With r2SCAN+rVV10 shifted to the HSE06 gap, we obtain for monoclinic C3H3AgN2O3S (space group P21/c, #14) an onset of direct absorption at 10 per μm of 5.55 eV. Calculations on tetragonal As1 O1 Se2 Y1 (space group P4/nmm, #129) with r2SCAN+rVV10 shifted to the HSE06 gap yield an onset of direct absorption at 10 per μm of 0.64 eV and a direct absorption at 589 nm of 59 per μm. With r2SCAN shifted to the HSE06 gap, we obtain for orthorhombic barium nitridoborate (space group Immm, #71) an onset of direct absorption at 10 per μm of 4.03 eV. Calculations on orthorhombic Au1 Br1 Rb2 (space group Cmcm, #63) with r2SCAN+rVV10 shifted to the HSE06 gap yield an onset of direct absorption at 10 per μm of 2.02 eV and a direct absorption at 589 nm of 10 per μm. With r2SCAN+U shifted to the HSE06 gap, we obtain for triclinic C4 Li3 Ni2 O12 (space group P1, #1) an onset of direct absorption at 10 per μm of 2.79 eV. With r2SCAN+rVV10 shifted to the HSE06 gap, we obtain for monoclinic Ag2 Hf1 Te3 (space group P21/m, #11) an onset of direct absorption at 10 per μm of 1.88 eV. With r2SCAN shifted to the HSE06 gap, we obtain for monoclinic F8 Fr2 Sb1 (space group C2/m, #12) an onset of direct absorption at 10 per μm of 4.77 eV. With r2SCAN shifted to the HSE06 gap, we obtain for monoclinic O8 Ru3 Sr2 (space group C2/m, #12) an onset of direct absorption at 10 per μm of 2.69 eV and a direct absorption at 589 nm of 6.0 per μm.